Crystal; Symmetry; System; Method; Remark; Result
monoclinic ZrO2; P21/c, #14; Au_Zr, charge -3, atom: Zr with 7 O at 1.97 to 2.39 Å and 1 Au at 2.84 Å, 2.8 Å from the defect; PBEsol ΔSCF on r2SCAN geometries; such values missed their lab check, which had only other elements; Zr 3d core-level shift relative to the perfect crystal -0.66 eV
o-Hf0.5Zr0.5O2(100)/a-SiO2 heterostructure; -; "Zr atom (bonded to 6 O at 1.99 to 2.26 Å; 2.1 Å from the defect's centre; 4.1 Å into the orthorhombic Hf0.5Zr0.5O2 from the interface) at an O vacancy (charge 0; 5.9 Å into the orthorhombic Hf0.5Zr0.5O2 from the interface) in a stack"; HSE06 ΔSCF; "atoms' shifts narrowly missed their lab check; one small model of the interface; the alloy is an ordered stand-in"; Zr 3d core-level shift relative to the same atom in the defect-free structure -0.99 eV